Computed values

formula, method, shortest Ir_ads–Ir_surf distance [Å], length of the longest Ir-C bond within the adsorbed species [Å], r(C–H) within the adsorbate [Å], adsorbate C–C bond length [Å]
Ir(CH2CHCH2) adsorbed on Ir(111), rev-vdW-DF2, 2.43, 2.15, 1.09, 1.43